First-principles data

At the TM level, Al2Fe5Ga (space group #123) shows a magnetization M of 0.51 Bohr magnetons per atom. According to r2SCAN, AgLaSeTe (space group #166) has a directionally averaged hole effective mass (harmonic mean) of 0.675 m_0. According to HISS, GaAl3P2As2 (space group Amm2) (-2.4% biaxial strain in the (010) plane, other dimensions held) has a theoretical bandgap energy of 2.04 eV. According to LDA, C6FeN6Sn2 (space group #147) has a theoretical bandgap energy of 3.31 eV.